First-principles data

PBEsol on HSE06 geometries predicts that a vacancy of Al in wurtzite AlN in P63mc (charge -2, spin 1/2, about Cs symmetry, nucleus: Al with 4 N at 1.80 to 1.93 Å, 3.76 Å from the atom with the most spin, mean of 4 alike) has a quadrupole coupling eQVzz/h of ²⁷Al of -8.76 MHz and a net spin on the atom (in its Voronoi cell) of 0.001 electrons.

DD-PBE0 on HSE06 geometries gives H_{i}–Mg_{Al} in alpha-alumina (charge +2, spin 1, about C1 symmetry, nucleus: Al with 6 O at 1.83 to 2.00 Å, 3.26 Å from the atom with the most spin) a quadrupole coupling eQVzz/h of ²⁷Al of -2.66 MHz and a net spin on the atom (in its Voronoi cell) of -0.009 electrons.